Computed values

orthorhombic Lu<sub>2</sub>MgS<sub>4</sub>(011) in Pnma, #62 by r²SCAN → γ<sub>surf</sub> 0.81 J/m²
tetragonal Zr<sub>2</sub>Be<sub>2</sub>Tl(100) in P4/mbm, #127 by r²SCAN → γ<sub>surf</sub> 2.01 J/m²
orthorhombic BaAg<sub>2</sub>SiS<sub>4</sub>(001) in I222, #23 by r2SCAN+rVV10 → γ<sub>surf</sub> 0.52 J/m²
triclinic AuSeO<sub>3</sub>(010) in P-1, #2 by r2SCAN+rVV10 → γ<sub>surf</sub> 0.24 J/m²